Calculated properties

formula & symmetry & functional & result \\
\hline
In₄GaP₄As & Imm2 & GFN1-xTB (tight binding) & Debye characteristic temperature from elastic data 258.5 K \\
Nb₄AsP₃ & C2 & SevenNet-0 (machine-learned potential) & mean atomic volume 17 Å^3/atom \\